First-principles data

GeIBr (R-3m, no. 166) by DFT-HSE06 → assured HSE06 hole DOS effective mass 3.61 m_e, in-plane averaged mh* at the HSE06 level 3.045 m_e